Computed values

At the HSE06 hybrid DFT level, substitutional Ta on the Pb site (TaPb) in rocksalt PbSe (space group #225) shows a distance between Ta and its nearest neighbor Se in the +3 charge state of 2.57 Å and an off-centre displacement of the Ta atom at charge +3 of 0.01 Å.